DFT results

Task: estimate the DD-PBE0 on HSE06 geometries result for a complex of interstitial F and a vacancy on the Si sublattice in 4H-carborundum (4H polytype, charge -2, spin 1/2, on the quasi-cubic site of Si, about Cs symmetry).
Answer: sum of C atomic spin populations 0.91 electrons, sum of F atomic spin populations 0.04 electrons and sum of Si atomic spin populations 0.05 electrons